First-principles data

- unsupported 10-cation-layer HfO2 (100) slab cleaved from the tetragonal P42/nmc phase, indexed on a 3.6 × 3.6 × 5.2 Å cell, bare: r²SCAN+rVV10 (remark: not checked against measurements; it may have no barrier to the lower form; only metastable; the k-mesh can miss a band edge) electron affinity (from the bulk band edge, mean of both faces) 2.02 eV
- vacuum-separated Hf0.5Zr0.5O2 (010) slab containing 5 cation planes and constructed from the non-centrosymmetric orthorhombic structure (space group Pca2_1), polar axis c, Hf and Zr in alternate planes, bare: HSE06 on r²SCAN+rVV10 geometries (remark: not checked against measurements; the k-mesh can miss a band edge) electron affinity (from the bulk band edge, face with the higher vacuum level) 3.10 eV, electron affinity (from the bulk band edge, face with the lower vacuum level) 2.79 eV
- vacuum-separated ZrO2 (010) slab containing 6 cation planes and constructed from the non-centrosymmetric orthorhombic structure (space group Pca2_1), polar axis c, with 2 × (O replaced by NH) on each face per 27 Å² cell: one-shot HSE06 on r²SCAN+rVV10 orbitals and geometries (remark: not checked against measurements; sensitive to the arrangement of H; the k-mesh can miss a band edge) electron affinity (from the bulk band edge, mean of both faces) 1.33 eV
- free-standing α-Al2O3(01-12) thin film (corundum, R-3c, 14 cation layers), indexed on a 4.8 × 4.8 × 13.0 Å cell, bare: one-shot HSE06 on r²SCAN+rVV10 orbitals and geometries (remark: not checked against measurements; the k-mesh can miss a band edge) electron affinity (from the bulk band edge, mean of both faces) -0.01 eV
- a free-standing (101) film of 6 cation layers cut from rutile (P42/mnm) SnO2, with 1 × (3 O replaced by 2 N) on each face per 27 Å² cell: one-shot HSE06 on r²SCAN+rVV10 orbitals and geometries (remark: not checked against measurements; a one-shot gap may be too wide; the k-mesh can miss a band edge) electron affinity (from the bulk band edge, mean of both faces) 5.15 eV
- a free-standing (100) film of 6 cation layers cut from α-PbO2-type (Pbcn) GeO2, indexed on a 4.3 × 5.3 × 4.8 Å cell, bare: r²SCAN+rVV10 (remark: not checked against measurements; the k-mesh can miss a band edge) electron affinity (from the bulk band edge, mean of both faces) 6.49 eV
- free-standing (001)-cut membrane of rutile-structured TiO2 (P42/mnm) comprising 3 cationic layers, bare, held to its symmetry: HSE06 on r²SCAN+rVV10 geometries (remark: not checked against measurements; keeps its phase only while its symmetry is held; the k-mesh can miss a band edge) electron affinity (from the bulk band edge, mean of both faces) 3.16 eV